Computed values

Crystal & Case & Method & Remark & Charge state of lowest formation energy over the whole Si band gap [e] \\
\hline
interstitial H near the Si(001)/HfSiO4 interface & 0.6 Å into the Si from interface 1, the upper (001) face of Si against HfSiO4, bonded to 1 O at charge +1, bonded to 2 Hf at charge -1 & r2SCAN meta-GGA & one site in one model; shallow levels aren't counted; its depth differs with its charge & 1 \\